Calculated properties

Zr3Rh2IrAl3 in No. 189 by r2SCAN -> occupation n_4d per Zr atom 2.9, mean energy of the filled zirconium 4d states measured from the Fermi level -2.48 eV, occupation n_4d per Rh atom 8.3, mean energy of the filled rhodium 4d states measured from the Fermi level -3.07 eV, occupation n_5d per Ir atom 8.1, mean energy of the filled iridium 5d states measured from the Fermi level -3.25 eV
ordered Sr0.25Ca0.75Mg2 in No. 160 by r2SCAN -> mean ε2 over 800–2500 nm (interband only, no Drude term) 37
LaPd4Ge in No. 65 by r2SCAN -> Bader volume averaged over La sites 20.8 Å^3, Bader volume averaged over Pd sites 18.1 Å^3, Bader volume averaged over Ge sites 15.8 Å^3
ordered Ta5Se0.5S1.5 in No. 99 by r²SCAN+rVV10 -> L* value 77, a* -1, b* value 8, C* (CIELAB color) 8
LaSn in No. 63 by r2SCAN -> occupation n_5p per Sn atom 2.8, mean energy of the filled tin 5p states measured from the Fermi level -2.05 eV
ZrNiAl2 in No. 63 by r2SCAN -> Bader volume averaged over Zr sites 15.3 Å^3, Bader volume averaged over Ni sites 24.6 Å^3, Bader volume averaged over Al sites 11.3 Å^3
IrCuIn2 in No. 38 by r2SCAN -> Ir–Cu nearest-neighbor distance 2.63 Å, Cu–In nearest-neighbor distance 2.75 Å
KPb2P5O15 in No. 7 by r2SCAN -> splitting of the top two valence bands 0.05 eV
Ca3Zn8Al3 in No. 71 by r2SCAN -> interband imaginary permittivity ε″ at 0.5 eV 85, interband imaginary permittivity ε″ at 0.75 eV 69, interband imaginary permittivity ε″ at 1 eV 56, interband imaginary permittivity ε″ at 1.25 eV 41, interband imaginary permittivity ε″ at 1.5 eV 33, interband imaginary permittivity ε″ at 2 eV 23
CaRh2IrC in No. 123 by r2SCAN -> interband imaginary permittivity ε″ at 0.5 eV 19, interband imaginary permittivity ε″ at 0.75 eV 25, interband imaginary permittivity ε″ at 1 eV 21, interband imaginary permittivity ε″ at 1.25 eV 24, interband imaginary permittivity ε″ at 1.5 eV 24, interband imaginary permittivity ε″ at 2 eV 24
MnPd6Au2 in No. 12 by r2SCAN -> Mn–Pd nearest-neighbor distance 2.77 Å, Pd–Au nearest-neighbor distance 2.77 Å, shortest Pd–Pd bond length 2.77 Å
ZnPtTeO6 in P42nm by r2SCAN -> bulk modulus B 209 GPa